Calculated properties

LAK on r2SCAN geometries predicts that a Ga atom (bonded to 4 O; 3.94 Å from the defect) at interstitial H (charge -1; as a hydroxyl; nearest metals Zn at 2.3 Å, Zn at 2.5 Å, Zn at 2.5 Å, Zn at 2.6 Å and Zn at 2.9 Å) in amorphous In-Ga-Zn oxide (In:Ga:Zn = 1:1:4) (remark: such values missed their lab check; a learned potential made the glass; metals trap two of the electrons, and in HSE06 such forms are almost never as stable as charge +1; includes a lasting rearrangement of the glass) has a NQCC C_Q for Ga-71 of 19.5 MHz.